Simulation summary

Ta₂MoWSi₂C₆ (space group Cm) by r2SCAN meta-GGA → crystal density 8.608 g/cc, average nearest-neighbor distance ⟨dNN⟩ 1.978 Å, a-axis length 17.78 Å, lattice parameter b 3.185 Å, c-axis lattice parameter 5.514 Å, β (conventional cell) 108.0 deg
Cd₃HgSe₄ (space group Amm2) by r2SCAN meta-GGA → crystal density 6.089 g/cc, average nearest-neighbor distance ⟨dNN⟩ 2.661 Å, a-axis length 4.355 Å, lattice parameter b 8.700 Å, c-axis lattice parameter 12.29 Å, mean nearest-neighbour (NN) distance of selenium for a coordination number of 4 2.664 Å
Cs₄K₄TeSe₃ (space group I4mm) by r2SCAN meta-GGA → crystal density 3.462 g/cc, average nearest-neighbor distance ⟨dNN⟩ 3.413 Å, a-axis length 7.609 Å, c-axis lattice parameter 17.44 Å, mean nearest-neighbour (NN) distance of selenium for a coordination number of 9 3.634 Å, mean nearest-neighbour (NN) distance of tellurium for a coordination number of 9 3.707 Å
Au₂HgO₄ (space group I4₁/a) by r2SCAN meta-GGA → crystal density 11.74 g/cc, average nearest-neighbor distance ⟨dNN⟩ 2.069 Å, a-axis length 6.035 Å, c-axis lattice parameter 10.23 Å, mean nearest-neighbour (NN) distance of gold for a coordination number of 4 2.008 Å
Fe₂Co₇Al₃ (space group Immm) by DFT (PBEsol) → crystal density 7.569 g/cc, average nearest-neighbor distance ⟨dNN⟩ 2.428 Å, a-axis length 3.965 Å, lattice parameter b 5.627 Å, c-axis lattice parameter 11.90 Å, mean nearest-neighbour (NN) distance of iron for a coordination number of 8 2.430 Å
Ga₈AsN₇ (space group Fm-3m) by r2SCAN meta-GGA → crystal density 7.135 g/cc, average nearest-neighbor distance ⟨dNN⟩ 2.155 Å, a-axis length 8.795 Å, mean nearest-neighbour (NN) distance of nitrogen for a coordination number of 6 2.184 Å, mean nearest-neighbour (NN) distance of arsenic for a coordination number of 6 2.314 Å
In₄AlP₃Sb₂ (space group Imm2) by HSE06 hybrid DFT → crystal density 4.894 g/cc, average nearest-neighbor distance ⟨dNN⟩ 2.556 Å, a-axis length 4.271 Å, lattice parameter b 21.49 Å, c-axis lattice parameter 6.082 Å, mean nearest-neighbour (NN) distance of antimony for a coordination number of 4 2.751 Å
Zn₂Se₃O (space group Pn-3m) by r2SCAN meta-GGA → crystal density 5.791 g/cc, average nearest-neighbor distance ⟨dNN⟩ 2.614 Å, a-axis length 6.037 Å, mean nearest-neighbour (NN) distance of oxygen for a coordination number of 4 2.614 Å, mean nearest-neighbour (NN) distance of selenium for a coordination number of 4 2.614 Å